{"compound": "Cl occupying the oxygen site in amorphous 1:1:4 In-Ga-Zn oxide", "system": "fourfold O site in the pristine host, with Ga at 1.84 Å, Zn at 1.99 and 2.25 Å, and In at 2.18 Å", "method": "HISS", "remark": "a learned potential made the glass; not checked against measurements; one site in one model", "Fermi level, counted upwards from the conduction band minimum, at which the ion takes two electrons and parts into a neutral O vacancy and a distant ion (charge +1) [eV]": -0.06}
{"compound": "thermal ALD of Mo5Si3 on Si-terminated Mo5Si3(110) from MoF5, then SiH2Cl2", "system": "doses: 10 Pa for 2 s then 100 Pa for 10 s, with 5 s purges", "method": "a mean-field microkinetic model on RPBE//rev-vdW-DF2 (worse than guessing on published processes)", "remark": "this model missed its lab check; growth from the precursor alone may be false; some by-products' volatility is assumed; saturation is unsure, as dense layers rebuild the surface; no growth of Mo5Si3; that may be false, as this functional puts deposition too far uphill", "net Mo gain per ALD cycle at a substrate temperature of 300 °C [atoms/nm²]": 0.00, "net Si gain per ALD cycle at a substrate temperature of 300 °C [atoms/nm²]": 0.00}
{"compound": "a-InGaZnO (In:Ga:Zn = 2:3:1)", "system": "O atom (bonded to 1 In, 2 Ga and 1 Zn; to 1 In and 2 Ga without the defect; 3.69 Å from the defect) at interstitial H (charge -1; as a hydroxyl; nearest metals Ga at 2.5 Å, In at 2.7 Å, In at 2.8 Å, In at 3.0 Å and Ga at 3.0 Å)", "method": "DFT (r2SCAN)", "remark": "not checked against measurements; a learned potential made the glass; it may ionize in a larger cell; metals trap two of the electrons, and in HSE06 such forms are almost never as stable as charge +1; without the cell's charged background, about 0.2 eV higher per unit of positive charge; with the core hole its sign may differ", "initial-state O 1s core-level binding energy shift relative to the O average in the defect-free film [eV]": 0.27, "ΔEB(O 1s, initial state) with respect to the same site in the defect-free cell [eV]": -0.01}
{"compound": "IM2 along the aqueous-phase pathway for Si–N bond breaking by the H₂PO₄⁻ anion in the Si(NHSiH₃)₂(NH₂)-NHSiH₃ cluster model of silicon nitride", "system": "3 further explicit waters, etchant at 1 mol/L, associative path; at this point: adduct", "method": "B3LYP-D4/C-PCM", "Si–N(leaving group) distance [angstrom]": 2.016, "length of the new Si-O bond [angstrom]": 1.654, "angle between the newly formed bond and the leaving-group bond [°]": 86}
{"compound": "substitutional nitrogen (N_O) with additional fluorine near the a-SiO₂/a-InGaZnO₄ heterointerface", "system": "a-InGaZnO₄ side of interface 1, d = 6.5 Å", "method": "hybrid DFT (HSE06)", "remark": "one site in one model; includes a wider rearrangement of the stack; a lower state of another sort isn't counted; an unsure charge correction; not checked against measurements", "binding energy of F relative to a free F atom (positive if bound), charge state +5 before and after binding [eV]": 0.20, "fluorine binding energy (positive when bound, relative to the free atom) for a midgap Fermi level in amorphous InGaZnO₄ [eV]": 2.81}
{"compound": "H₂* on Si-terminated IrSi(011) (b < a < c) at a preadsorbed F coverage of 12.7 nm⁻²", "system": "supercell area of 1.57 nm²", "method": "r²SCAN+rVV10//rev-vdW-DF2", "remark": "the same calculation in rev-vdW-DF2 missed its lab check on clean surfaces; the surface itself rearranges; the layer rearranges into a lower form than its reference; an adsorbed state may be short-lived; the layer has a lower arrangement that the search missed; the search may have missed a lower arrangement of the layer; may include a further rebuilding of the surface; the layer is metastable", "adsorption energy (negative values indicate binding) [eV]": -0.04, "change in adsorption energy relative to the clean surface (positive = weaker binding) [eV]": 0.03}
{"compound": "a-InGaZnO (In:Ga:Zn = 3:2:1)", "system": "O atom (neighbours Ga at 1.88 Å (which has 4 O), Ga at 2.02 Å (5 O), In at 2.28 Å (6 O), In at 2.49 Å (6 O)), defect-free, melt-quenched sample 3, broadened by 1 eV, energy scale aligned to the experimental peak of ZnO", "method": "LAK with a full core hole on r²SCAN geometries", "remark": "such values missed their lab check; a learned potential made the glass", "E_onset (O K-edge, σ = 0.25 Mb) [eV]": 531.98, "center of mass of the O K-edge XAS spectrum between 528 and 548 eV [eV]": 538.06, "photon energy of the 1st of 2 absorption maxima at the oxygen K edge [eV]": 534.1, "O K-edge absorption peak energy (2nd of 2 peaks) [eV]": 540.0}
{"compound": "zinc blende Si₀.₅Ge₀.₅", "system": "Tc substituting for Si, an ordered alloy, charge 0, spin 1/2, about D2d symmetry, nucleus: Si with 4 Ge at 2.40 Å, 7.84 Å from the atom with the most spin, mean of 4 alike", "method": "hybrid DFT (HSE06)", "∫(ρ↑ − ρ↓) dV over the atom's Voronoi cell [electrons]": 0.001}